HSE06 gives a V_O–2H complex near the a-Al2O3/β-Ga2O3(-201) interface (3.1 Å into the amorphous Al2O3 from interface 1) (remark: one site in one model; one charge is only metastable; the passivant doesn't stay bonded at the defect; its depth differs with its charge; this method missed its lab check) an ε(+4/+3) − E_VBM(β-Ga2O3) of 5.00 eV.